| formula | symmetry | system | method | remark | result | lab value |
|---|---|---|---|---|---|---|
| Nb3S4 | P63/m | - | WC | - | D(E) averaged from about 0.4 eV below to about 0.4 eV above E_F 0.449 states/eV per atom | - |
| WPt2Ni2 | C2/m | - | DFT-PBEsol | - | D(E) averaged from about 0.4 eV below to about 0.4 eV above E_F 0.886 states/eV per atom | - |
| CoTeS | - | nanosheet | r2SCAN+SOC | doubtful | work function Φ 4.5 eV | - |
| PtIn2 | Fm-3m | In-site Ge (Ge_In), 1 out of 16 | DFT-PBEsol | - | ΔE_sub 0.3 eV | - |
| CoCl3 | - | neutral Cl vacancy in a sheet, 32-atom cell | DFT-HSE06 | doubtful | ionization energy 6.7 eV | - |
| Mg2HgSe3 | Cc | (010) surface, 19.1 Å film | DFT (LDA) | - | EA 4.8 eV | - |
| zinc blende CdS | F-43m | Cd-site Zr (Zr_Cd), 1 out of 16 | DFT-PBEsol | doubtful: the moment doesn't fit the electron count, so bands are partly filled on this k-mesh | total magnetic moment per cell 1.037 Bohr magnetons; largest atomic spin magnetic moment 0.485 Bohr magnetons | - |
| PdNiGe | P-62m | (10-10) face, d_slab = 21.5 Å | DFT-PBEsol | - | D(E) averaged from about 0.2 eV below to about 0.2 eV above E_F 0.332 states/eV per atom | - |
| Hf3VS4Se4 | Pm | P substituting for Se (site 3 of 4), 25% P | r2SCAN+D3(BJ) | - | D(E) averaged from about 0.4 eV below to about 0.4 eV above E_F 0.236 states/eV per atom; spin polarization near the Fermi level 31.42 %; total magnetic moment per cell 0.347 Bohr magnetons; largest atomic spin magnetic moment 0.625 Bohr magnetons | - |
| V5Co | Cmmm | (010) face, d_slab = 12.2 Å | HISS | - | work function Φ 5.1 eV | - |
| Nb3VN4 | P3m1 | (11-20) face, d_slab = 6.2 Å | DFT-r2SCAN | - | ionization energy 4.0 eV | - |
| Ba4PdAu | C2/c | (001) face, d_slab = 9.5 Å | HISS | - | theoretical bandgap 0.0 eV | - |
| TiS3 | P21/m | Lu substituting for Ti, 1 in 8 | HSE06+D3(BJ) | - | theoretical largest eigenvalue gap in the neighborhood of the Fermi level 1.086 eV; theoretical occupied-unoccupied gap 0.000 eV | undoped TiS3 (P21/m): band gap = 1.3 eV |
| CsSrBr3 | R-3 | - | DFT-HSE06 | - | theoretical largest eigenvalue gap in the neighborhood of the Fermi level 5.662 eV; theoretical occupied-unoccupied gap 5.662 eV | - |
| Zr4N | Pm-3m | S substituting for N, 1 in 8 | DFT-HSE06 | doubtful | ΔE_sub 0.1 eV | - |
| YBiO2Se | Cmcm | - | DFT-PBEsol | - | hole eff. mass (directional harmonic avg.) 0.574 m0; VRH shear modulus G 34.80 GPa; isotropic Young's modulus in the Voigt–Reuss–Hill (VRH) scheme 91.85 GPa; highest zone-center phonon frequency of the computed cell 551.5 cm-1; mixing energy relative to Bi2O2Se and Y2O2Se in the I4/mmm structure 16.33 meV/atom; VRH Poisson's ratio 0.320 | - |
| Pd7BiTe2 | I4/mmm | (100) face, d_slab = 6.5 Å | DFT-r2SCAN | doubtful | D(E) averaged from about 0.2 eV below to about 0.2 eV above E_F 0.556 states/eV per atom | - |
| Nb4Ir5Zn | P4/mmm | (110) face, d_slab = 8.1 Å | DFT-HSE06 | doubtful: it includes the strain energy of another functional's geometry | γ_surf 2.8 J/m2 | - |
| FrCdCl3 | P6_3/mmc | Cl-site Te (Te_Cl), 1 out of 18 | DFT-PBEsol | - | total magnetic moment per cell 0.999 Bohr magnetons; largest atomic spin magnetic moment 0.430 Bohr magnetons | - |
| SrPd2In | P63/mmc | (10-10) surface, 7.9 Å film | DFT-PBEsol | - | γ_surf 1.2 J/m2 | - |
| Fe2Co2Ge | R-3m | - | MACE-MPA-0 (machine-learned potential) | - | volume per atom 12 Å3/atom | - |
| 1T-SnSe2 | P-3m1 | - | r2SCAN+D3(BJ) | - | unit cell dimension a 3.826 Å; cell length c 6.219 Å; theoretical density 5.828 g/cm³; average nearest-neighbor distance 2.712 Å; mean Sn–neighbor distance (6 nearest neighbors) 2.712 Å | a = 3.811 Å (CdI2 type (C6)), density = 6.01 g/cm³ (trigonal) |
| MgRuGa2 | P2_1/c | (010) face, d_slab = 3.7 Å | BEEF-vdW | - | work function Φ 4.0 eV | - |
| MgScZr2C | P4/mmm | C-site Si (Si_C), 1 out of 6 | DFT-PBEsol | - | ΔE_sub 2.2 eV | - |
| SnGe4SiN8 | I-4 | Ge-site Al (Al_Ge), 1 out of 8 | DFT-HSE06 | - | total magnetic moment per cell 1 Bohr magnetons | - |
| MgCdZnTe3 | Imm2 | (010) surface, 8.9 Å film | DFT-HSE06 | - | average nearest-neighbor distance 2.698 Å; distance between the top and bottom atomic planes of the slab 7.301 Å; minimum atomic pair distance r_min 2.611 Å | - |
| Cs2RbK2CuSb2 | R-3m | neutral Cs on the K site (Cs_K), cell size N_atoms = 32 | DFT-r2SCAN | - | average displacement of first-nearest-neighbor atoms away from the defect site 0.059 Å; maximum host-atom displacement Δr_max 0.166 Å | - |
| Cs2MnBr6 | Fm-3m | (110) face, d_slab = 11.2 Å | DFT-r2SCAN | - | EA 5.9 eV | - |
| WMoVSe6 | - | neutral Se monovacancy (v_Se) (next to 1 V and 2 W) in a sheet, 27-atom supercell, elemental reference states | DFT-HSE06 | - | formation enthalpy 2.9 eV | - |
| HfRuCoAl | F-43m | - | r2SCAN+SOC | - | D(E) averaged from about 0.4 eV below to about 0.4 eV above E_F 0.159 states/eV per atom | - |
| rock salt ZnO | Fm-3m | (110) face, d_slab = 6.0 Å | DFT-PBEsol | - | ionization energy 5.3 eV | ZnO (P63mc): ionisation energy = 7.82 eV (photothreshold) |
| ordered W0.5Mo0.5O2 | C2/m | - | r2SCAN+SOC | - | D(E) averaged from about 0.4 eV below to about 0.4 eV above E_F 0.203 states/eV per atom | - |